With DFT (LDA), we obtain for the (100) Cd3STe2 surface (space group I-4m2) (6.8 Å film) a calculated min. direct gap of 1.101 eV.